Simulation summary

BrF5⁺ → BrF4⁺ + F (gas phase); ωB97M-V//ωB97X-D3(BJ) (remark: not checked against measurements); reaction energy for dissociation at 0 K: 0.24 eV
gas-phase dissociation Ni(CO)2(py)⁻ → Ni(CO)(py)⁻ + CO, py: pyridine; ωB97M-V//ωB97X-D3(BJ) (remark: not checked against measurements; the double hybrid and the other functionals disagree); reaction energy for dissociation at 0 K: 1.01 eV
bond cleavage in gaseous CuCl(OH)⁻ yielding Cu(OH)⁻ and a neutral Cl atom; ωB97M-V//ωB97X-D3(BJ) (remark: not checked against measurements; the double hybrid and the other functionals disagree); reaction energy for dissociation at 0 K: 5.54 eV
gas-phase dissociation SMe⁺ → H2CS⁺ + H, parent molecule: methanethiyl radical; ωB97M-V//ωB97X-D3(BJ) (remark: not checked against measurements); reaction energy for dissociation at 0 K: 2.29 eV
gas-phase reaction ZrCl4(CO)⁻ → ZrCl3(CO) + Cl⁻; ωB97M-V//ωB97X-D3(BJ) (remark: not checked against measurements); reaction energy for dissociation at 0 K: 2.96 eV
gas-phase dissociation Mo(tBu)F5⁻ → Mo(tBu)F4 + F⁻; ωB97M-V//ωB97X-D3(BJ) (remark: not checked against measurements); reaction energy for dissociation at 0 K: 3.40 eV
gas-phase cleavage of Co(CO)(NO)⁺ into Co(CO) and NO with charge retention on NO; ωB97M-V//ωB97X-D3(BJ) (remark: not checked against measurements; spin-contaminated); reaction energy for dissociation at 0 K: 4.04 eV
gas-phase dissociation GaH3(py)⁻ → GaH2(py) + H⁻, py: pyridine; ωB97M-V//ωB97X-D3(BJ) (remark: not checked against measurements); reaction energy for dissociation at 0 K: 3.31 eV